First-principles data

[PBE+D3(BJ)] YCl₃ (yttrium chloride) in C2/m, ultrathin sheet, 2 layers: mean NN distance = 2.638 Å, separation of the outermost nuclei along the surface normal = 8.980 Å, mean interlayer distance = 5.997 Å
[GGA-PBEsol] SnCdTe2 in R-3m, (11-20) surface, 8.7 Å film: mean NN distance = 2.848 Å, slab thickness between the outermost nuclei = 7.196 Å, shortest nearest-neighbor distance = 2.809 Å
[GGA-PBEsol] AgBiS2 in R-3m, (11-20) surface, 6.2 Å film: mean NN distance = 2.433 Å, slab thickness between the outermost nuclei = 3.878 Å, shortest nearest-neighbor distance = 2.326 Å
[r²SCAN] NbP in I41md, (110) surface, 3.5 Å film: mean NN distance = 2.457 Å, slab thickness between the outermost nuclei = 2.769 Å, shortest nearest-neighbor distance = 2.436 Å
[r²SCAN] RuPt in P-6m2, (11-20) surface, 6.8 Å film: mean NN distance = 2.585 Å, slab thickness between the outermost nuclei = 5.386 Å, shortest nearest-neighbor distance = 2.514 Å
[GGA-PBEsol] Ca₂SnO₄ (calcium orthostannate) in Pbam, (010) surface, 9.7 Å film: mean NN distance = 2.125 Å, slab thickness between the outermost nuclei = 8.423 Å, shortest nearest-neighbor distance = 2.027 Å
[GGA-PBEsol] MoWSi₄ in C2/m, (100) surface, 15.7 Å film: mean NN distance = 2.560 Å, slab thickness between the outermost nuclei = 14.16 Å, shortest nearest-neighbor distance = 2.512 Å
[PBE+D3(BJ)] β-GaS in P63/mmc, sheet, 3 layers: mean NN distance = 2.341 Å, separation of the outermost nuclei along the surface normal = 20.06 Å, mean interlayer distance = 7.710 Å
[GGA-PBE] zinc-blende copper(I) chloride in F4̄3m, (110) surface, 11.5 Å film (remark: doubtful: the cells may differ in a second way, such as a distortion that only some of them made, so their differences needn't come from the stated change): mean NN distance = 2.257 Å, slab thickness between the outermost nuclei = 11.02 Å, shortest nearest-neighbor distance = 2.231 Å
[GGA-PBE] AlGaIn₂N₄ in P3m1, (112̄0) surface, 6.7 Å film: mean NN distance = 1.939 Å, slab thickness between the outermost nuclei = 5.420 Å, shortest nearest-neighbor distance = 1.815 Å
[GGA-PBE] Co (cobalt), (110)-oriented slab, about 8 Å thick, with Ni for the outermost Co: mean NN distance = 2.415 Å, separation of the outermost nuclei along the surface normal = 6.047 Å, minimum distance d_min from a substitution site to any atom in the rest of the slab = 2.403 Å
[r2SCAN+D3(BJ)] ZrSSe in C2/m, ultrathin sheet, 2 layers: mean NN distance = 2.605 Å, separation of the outermost nuclei along the surface normal = 9.308 Å, mean interlayer distance = 6.083 Å
[GGA-PBE] Sn₂In in P2₁, (100) surface, 8.9 Å film: mean NN distance = 3.105 Å, slab thickness between the outermost nuclei = 8.197 Å, shortest nearest-neighbor distance = 3.014 Å
[PBE+D3(BJ)] ZnGe₂SiTe₂ in R3m, ultrathin sheet, 1 layer: mean NN distance = 2.505 Å, separation of the outermost nuclei along the surface normal = 7.922 Å, unit cell dimension a = 4.110 Å
[rVV10] 2H-tin disulfide, ultrathin sheet, 4 layers: mean NN distance = 2.623 Å, separation of the outermost nuclei along the surface normal = 20.52 Å, mean interlayer distance = 5.848 Å
[GGA-PBEsol] CuCrS₂ (copper chromium disulfide) in R3m, (112̄0) surface, 5.2 Å film: mean NN distance = 2.232 Å, slab thickness between the outermost nuclei = 3.679 Å, shortest nearest-neighbor distance = 2.175 Å
[GGA-PBEsol] CdMgSSe in R3m, (11-20) surface, 6.2 Å film: mean NN distance = 2.459 Å, slab thickness between the outermost nuclei = 4.685 Å, shortest nearest-neighbor distance = 2.381 Å
[r²SCAN] CdMgTe₂ in R3m, (112̄0) surface, 6.9 Å film: mean NN distance = 2.761 Å, slab thickness between the outermost nuclei = 5.015 Å, shortest nearest-neighbor distance = 2.730 Å
[r²SCAN] SiGe2N4 in P21/m, (010) surface, 6.0 Å film: mean NN distance = 1.719 Å, slab thickness between the outermost nuclei = 5.048 Å, shortest nearest-neighbor distance = 1.616 Å
[GGA-PBEsol] β-PtI2 in P21/c, (001) surface, 10.0 Å film: mean NN distance = 2.597 Å, slab thickness between the outermost nuclei = 10.18 Å, shortest nearest-neighbor distance = 2.577 Å
[GGA-PBEsol] SnCu₂Ag in Pmn2₁, (100) surface, 6.7 Å film: mean NN distance = 2.679 Å, slab thickness between the outermost nuclei = 4.877 Å, shortest nearest-neighbor distance = 2.632 Å
[GGA-PBE] In2GaSb3 in Imm2, (010) surface, 20.7 Å film: mean NN distance = 2.760 Å, slab thickness between the outermost nuclei = 18.75 Å, shortest nearest-neighbor distance = 2.693 Å
[GGA-PBE] Ba6N2BiSb in P-6m2 (remark: doubtful): mean NN distance = 2.919 Å, unit cell dimension c = 6.722 Å
[GGA-PBEsol] HfZrO₄ (HZO) in I4₁/a, (110) surface, 3.6 Å film: mean NN distance = 1.980 Å, slab thickness between the outermost nuclei = 1.921 Å, shortest nearest-neighbor distance = 1.977 Å
[GGA-PBE] KCsF₂ in P4/mmm, (110) surface, 11.7 Å film: mean NN distance = 2.775 Å, slab thickness between the outermost nuclei = 9.145 Å, shortest nearest-neighbor distance = 2.605 Å
[GGA-PBE] VNb in Cmmm, (010) surface, 4.6 Å film: mean NN distance = 2.576 Å, slab thickness between the outermost nuclei = 2.313 Å, shortest nearest-neighbor distance = 2.475 Å
[GGA-PBE] LiFeAs (lithium iron arsenide), (100)-oriented slab, about 8 Å thick, with Cd for the outermost Li: mean NN distance = 2.475 Å, separation of the outermost nuclei along the surface normal = 6.190 Å, minimum distance d_min from a substitution site to any atom in the rest of the slab = 2.766 Å
[GGA-PBE] NbMoAs4 in C2/m, (100) surface, 8.4 Å film: mean NN distance = 2.706 Å, slab thickness between the outermost nuclei = 7.076 Å, shortest nearest-neighbor distance = 2.690 Å
[GGA-PBE] HgAg₂Sr in Cmcm, (001) surface, 15.1 Å film: mean NN distance = 2.963 Å, slab thickness between the outermost nuclei = 13.81 Å, shortest nearest-neighbor distance = 2.763 Å
[GGA-PBEsol] GeSc₂SeTe₃ in Imm2, (100) surface, 8.6 Å film: mean NN distance = 2.683 Å, slab thickness between the outermost nuclei = 6.468 Å, shortest nearest-neighbor distance = 2.505 Å
[GGA-PBEsol] AlSc₄N₅ in C2/m, (100) surface, 18.0 Å film: mean NN distance = 2.104 Å, slab thickness between the outermost nuclei = 16.70 Å, shortest nearest-neighbor distance = 1.876 Å
[PBE+D3(BJ)] GaSbTe3 in R3m, sheet, 1 layer: mean NN distance = 2.888 Å, separation of the outermost nuclei along the surface normal = 7.040 Å, unit cell dimension a = 4.104 Å